We ran LDA on r²SCAN+rVV10 geometries on the 180° DW on (100) in o-Hf0.5Zr0.5O2 (Pca21) (with the tetragonal pattern kept and the polar layers shifted by half a cell, cations ordered in planes that alternate along c) (remark: not checked against measurements; the functionals may have ended in unlike forms of the wall) and found that its wall energy is 471.7 mJ/m².
We ran r²SCAN+rVV10 on the 180° domain wall on the (11-20) plane in wurtzite Al0.583Lu0.417N (armchair domain wall, single random-alloy snapshot (240 sites)) (remark: not checked against measurements) and found that its wall energy is 194 mJ/m² and its mean barrier for the wall to move one step, held flat is 172 mJ/m².
When R3c-LiNbO3, 180° wall on (11-20) (the Y wall) is calculated with HSE06 on r²SCAN+rVV10 geometries (remark: not checked against measurements), the wall energy is 174.7 mJ/m².